1. 4H-SiC, pair made of a Ga atom occupying a Si lattice site and a C-on-Si antisite (GaSi–CSi), 4H polytype, charge 0, spin 1/2, on the hexagonal site of Si and the quasi-cubic site of Si, about Cs symmetry, nucleus: C with 4 C at 1.59 to 1.68 Å, part of the defect, 1.59 Å from the atom with the most spin: DD-PBE0 on HSE06 geometries A$_{iso}$(¹³C) -14.7 MHz, anisotropic ¹³C HFC A$_{aniso}$ (A∥ = A$_{iso}$ + 2A_aniso) 0.99 MHz, Voronoi spin population of the atom -0.001 electrons
2. diamond (C), Co at a substitutional site (CoC), charge 0, spin 1/2, about C2v symmetry, nucleus: C with 3 C at 1.51 to 1.52 Å and 1 Co at 1.75 Å, 1.75 Å from the atom with the most spin, mean of 2 alike: HSE06 A$_{iso}$(¹³C) -18.4 MHz, anisotropic ¹³C HFC A$_{aniso}$ (A∥ = A$_{iso}$ + 2A_aniso) -1.98 MHz, Voronoi spin population of the atom -0.019 electrons, l = 0 projected spin population in the atom's PAW sphere -0.003 electrons, PAW-sphere p spin population of the atom -0.021 electrons